We ran r2SCAN-D4/SMD//B3LYP-D4 on the reaction of F⁻ and NH4⁺ with GeH2(OH)-GeH3 in water breaking the Ge-Ge bond (cluster model of Ge) (extra explicit H2O: 3, etchant: 1 M and preassociated, path: direct, adduct-free, not the lowest found) (remark: this method missed its lab check; ωB97M-V's barriers for Ge and SiGe are far above those from measured etch rates) and found that its ΔG‡ at 25 °C (maximum rise in G from the reactants or any prior minimum) is 120.2 kJ mol⁻¹. We ran PBE0-D3(BJ)/SMD//B3LYP-D4 on the cleavage of the silicon–chlorine bond by aqueous F⁻ on a halogen-etched silicon surface modeled as a Si(SiH3)3–Cl cluster (1 extra explicit H2O, etchant concentration 1 mol/L, stepwise via adduct) (remark: this method missed its lab check; rough, as its top isn't a saddle; with so few waters the barrier may be far off) and found that its ΔG‡ at 25 °C (maximum rise in G from the reactants or any prior minimum) is 28.1 kJ mol⁻¹ and its log10 of the pseudo-first-order Eyring rate constant per bond in s⁻¹ at 25 °C and 1 mol/L etchant is 7.9. We ran DLPNO-CCSD(T)/CBS//B3LYP-D4 plus ωB97M-V/SMD solvation on aqueous cleavage of the Si-P bond in SiF3-PH2 (cluster model of phosphorus-doped silicon) by OH⁻ (explicit solvation by 3 further H2O, 1 mol dm⁻³ etchant, by an associative mechanism) (remark: this method missed its lab check) and found that its ΔG‡ at 25 °C (maximum rise in G from the reactants or any prior minimum) is 52.3 kJ mol⁻¹ and its log10 of the pseudo-first-order Eyring rate constant per bond in s⁻¹ at 25 °C and 1 mol/L etchant is 3.6. We ran ωB97M-V/C-PCM//B3LYP-D4 on the aqueous-phase oxidation of GeF3-SiH3 (a model cluster for SiGe) with H2O2 at the Ge-Si bond (1 M etchant, +3 explicit H2O, multi-step oxidation) (remark: this method missed its lab check; ωB97M-V's barriers for Ge and SiGe are far above those from measured etch rates) and found that its free energy of activation ΔG_act (25 °C, max. rise from reactants or any prior minimum, even off-path) is 67.4 kJ mol⁻¹ and its log10 of the pseudo-first-order Eyring rate constant per bond in s⁻¹ at 25 °C and 1 mol/L etchant is 1.0. We ran ωB97M-V/C-PCM//B3LYP-D4 on OH⁻-mediated Ti–O bond scission in the TiO2 model cluster Ti(OH)3-OTi(OH)3 in water (hydrolytic pathway, 1 M etchant, 6 added explicit waters) (remark: this method missed its lab check; the metal has fewer neighbors than in many solids, so may react far more easily than its film; the metal may hold too few waters; ωB97M-V's barriers on metals are below measured ones; forms with a further bridge, which can be much lower, were left out) and found that its ΔG‡ at 25 °C (maximum rise in G from the reactants or any prior minimum) is 35.7 kJ mol⁻¹ and its log10 of the pseudo-first-order Eyring rate constant per bond in s⁻¹ at 25 °C and 1 mol/L etchant is 6.5. When the aqueous cleavage of the Ge-Ge bond of Ge(OGeH3)(GeH3)2-GeH3 (a cluster model of germanium under its native oxide) by HF (3 more waters included explicitly, 1 mol dm⁻³ etchant, proceeds directly with no adduct) is calculated with r2SCAN-D4/SMD//B3LYP-D4 (remark: this method missed its lab check; ωB97M-V's barriers for Ge and SiGe are far above those from measured etch rates), the ΔG‡ at 25 °C (maximum rise in G from the reactants or any prior minimum) is 135.5 kJ mol⁻¹ and the log10 of the pseudo-first-order Eyring rate constant per bond in s⁻¹ at 25 °C and 1 mol/L etchant is -10.9. We ran ωB97M-V/C-PCM//B3LYP-D4 on NH3-assisted hydrolysis of the Si–O bond in Si(OSiH3)(CH3)2-OSiH3 (a low-k organosilicate cluster model) in aqueous solution (explicit solvation by 3 further H2O, 1 mol dm⁻³ etchant, by an associative mechanism) (remark: this method missed its lab check) and found that its ΔG‡ at 25 °C (maximum rise in G from the reactants or any prior minimum) is 92.4 kJ mol⁻¹ and its log10 of the pseudo-first-order Eyring rate constant per bond in s⁻¹ at 25 °C and 1 mol/L etchant is -3.4. When the aqueous oxidation of the Si-Si bond of SiH2(OH)-SiF3 (a cluster model of silicon) by HO2⁻ (3 further explicit waters, etchant at 1 mol/L, multistep oxidation) is calculated with ωB97M-V/C-PCM//B3LYP-D4 (remark: this method missed its lab check; counts from a minimum that may not be reached), the free energy of activation ΔG_act (25 °C, max. rise from reactants or any prior minimum, even off-path) is 68.1 kJ mol⁻¹ and the log10 of the pseudo-first-order Eyring rate constant per bond in s⁻¹ at 25 °C and 1 mol/L etchant is 0.9.